First-principles data

Within r²SCAN+U, Mn₈O₁₃F₃ in P1 is found to have a volume of 9.8 Å³/atom.
Within r2SCAN, Ti4Co3Ir in R-3m is found to have a volume of 13.8 Å³/atom.
Cr8P5 in Amm2 was studied in r2SCAN (remark: metallic, and in good metals electrons carry most of the heat), where its bulk over shear modulus equals 1.27, its longitudinal sound speed equals 5.76 km/s, its transverse sound speed equals 3.57 km/s, its mean sound speed equals 3.93 km/s, its Debye temperature equals 490 K and its minimum lattice thermal conductivity equals 1.3 W/(m K).
Within r2SCAN, Ni₃AuAs₈ in R3̄ is found to have an elastic constant (C15) of -3.0 GPa.
Within r2SCAN, Li₄YPu₃S₈ in R3̄m is found to have an effective density of valence states at 300 K of 1.9e+21 per cm³, a distance to the next valence band of its spin of 0.00 eV and a distance to the valence top of the other spin of 1.64 eV.
Within r2SCAN, Y3AgGa3Ge2 in P-62m is found to have a reflectance (450 nm) of 57 %, a reflectance (550 nm) of 54 %, a reflectance (633 nm) of 52 % and a reflectance (650 nm) of 51 %.
Within r2SCAN, CaLa₅Ga₃ in P6₃/mcm is found to have a unscreened plasma energy of free electrons of 2.38 eV, a least unscreened plasma energy over polarisations of 2.05 eV, a lowest plasmon of 11.27 eV, a plasmonic quality −ε1/ε2 at 633 nm of 0.19, a sunlight absorbed by an opaque piece of 39 % and a daylight through a 10 nm film of 20 %.
Cu₆IrO₈Br in Fm3̄m was studied in r2SCAN, where its distance to the next valence band of its spin equals 0.29 eV.
YBO₂Te in Cmc2₁ was studied in r²SCAN shifted to the HSE06 gap, where its refractive index at long wavelengths equals 2.18, its electronic permittivity equals 4.73, its refractive index at 589 nm equals 2.34, its birefringence at long wavelengths equals 0.369, its birefringence at 589 nm equals 0.546 and its onset of direct absorption at 1 per μm equals 2.82 eV.
Within r2SCAN, SrCaGa₄ in Imm2 is found to have a calculated band gap of 0.00 eV.
Within r2SCAN, PmScNpO₆ in P3̄1c is found to have a mean electron effective mass of 20.00 m_e.
TaMnB₂ in Pnma was studied in r2SCAN, where its largest spin moment within a sphere equals 1.60 μB, its mean spin splitting in the top 1 eV of filled states equals 0.072 eV, its mean spin splitting in the bottom 1 eV of empty states equals 0.073 eV, its largest spin polarisation of a current equals 25 % and its best other order less best altermagnet equals 7.0 meV per magnetic atom.
CsRbAuH₃ in P6₃/mmc was studied in r2SCAN, where its r2SCAN gap without the coupling equals 2.39 eV.
Within r²SCAN+rVV10, La₃SbSe₂ in P3̄m1 is found to have a bulk modulus of 68 GPa.
Within r2SCAN, YHfCu in I4/mmm is found to have a unscreened plasma energy of free electrons of 1.69 eV, a least unscreened plasma energy over polarisations of 1.60 eV, a lowest plasmon of 13.40 eV, a sunlight absorbed by an opaque piece of 46 %, a daylight through a 10 nm film of 26 % and a width of hyperbolic range of 0.00 eV.
CaThN₂ in I4₁/amd was studied in r2SCAN, where its formation energy equals -1.64 eV/atom.
YInSe₃ in R3m was studied in r²SCAN+rVV10, where its electron density of states mass equals 0.20 m_e, its effective density of conduction states at 300 K equals 2.3e+18 per cm³, its distance to the next conduction band equals 2.45 eV, its hole mass equals 1.1 m_e, its hole density of states mass equals 2.3 m_e and its effective density of valence states at 300 K equals 8.5e+19 per cm³.
NaFeSe₂ in C2/c was studied in r2SCAN, where its volume equals 24.6 Å³/atom.
Within r2SCAN, BaSrLaBiO₆ in P1̄ is found to have an electron mass (at 10° from the normal to the ab plane) of 0.54 m_e, an electron mass (at 11° from [110]) of 0.62 m_e and an electron mass (at 15° from [1−10]) of 0.68 m_e.
Within r2SCAN, V2Pd13 in P-1 is found to have a mean Bader basin volume (V) of 10.0 Å³ and a mean Bader basin volume (Pd) of 15.4 Å³.
Cs₇Fe₄F₁₅ in P2₁/c was studied in HSE06, where its sizes of the largest moments within atomic spheres (Fe) equals 3.42 μB.
AgCu2TeSe in P21/m was studied in r2SCAN, where its elastic constant (C46) equals 0.8 GPa.
CuZn₆Al₂ in C2/m was studied in r2SCAN, where its formation energy equals 0.01 eV/atom.
Within r2SCAN, K2ReN3 in Cmcm is found to have an electron mass (along c) of 0.18 m_e, an electron mass (along b) of 1.6 m_e and an electron mass (along a) of 29 m_e.